{"compound": "Nb2CN", "space_group": "P3m1", "method": "PET-OMat-S (machine-learned potential)", "atomic volume [Å³/atom]": 14.0}
{"compound": "GaNbO4", "space_group": "C2/m", "system": "(100) surface, 17.9 Å film", "method": "RPBE", "VBM depth below vacuum [eV]": 7.54}
{"compound": "HgZn5S4Se2", "space_group": "Cm", "method": "r²SCAN+D4", "theoretical band-gap energy [eV]": 1.37}
{"compound": "Sr2HfRuO6", "space_group": "I4/m, tetragonal", "system": "substitutional Cl impurity at the O site (Cl(O)) (6-fold site), Cl doping level: 16.7%", "method": "DFT (PBE)", "net magnetic moment of the simulation cell (spin only) [Bohr magnetons]": 0.990, "largest single-site spin moment (m_max) [Bohr magnetons]": 0.723}